First-principles data

Crystal & Space group & Functional & Result \\
\hline
orthorhombic Ag₃Cs₄CuO₄ & Fmm2, No. 42 & DFT-HSE06 & average nearest-neighbor distance around Cu (CN = 2) 1.820 angstrom \\
Ba2Cu3AgO4 & C2/m & DFT-r2SCAN & average nearest-neighbor distance around Cu (CN = 2) 1.831 angstrom; average nearest-neighbor distance around Ag (CN = 2) 2.091 angstrom \\